Within r²SCAN+rVV10, Y5Bi4Se (I4/m) is found to have a net magnetic moment μ of 0.00 Bohr magnetons per atom.